Computed values

- tetragonal BeCu$_{3}$ (102) (P4/mmm, tetragonal): PET-MAD, on structures that it relaxed and DFT didn't (remark: on (102), next to Be and Cu) dissociative adsorption energy of H$_{2}$O with fragments on neighboring sites, relaxed and evaluated with a machine-learned potential -1.51 eV
- rhombohedral TaHfC$_{2}$ (10$\bar{1}$4) (R$\bar{3}$m, rhombohedral): PET-MAD, on structures that it relaxed and DFT didn't (remark: on (10−14), O next to Hf, H to C) dissociative adsorption energy of H$_{2}$O with fragments on neighboring sites, relaxed and evaluated with a machine-learned potential -1.03 eV
- cubic perovskite BaNbO3 (Pm-3m), (100) surface: PET-MAD, on structures that it relaxed and DFT didn't (remark: on the BaO side of (100), O next to Ba, H to O) dissociative adsorption energy of H$_{2}$O with fragments on neighboring sites, relaxed and evaluated with a machine-learned potential -1.24 eV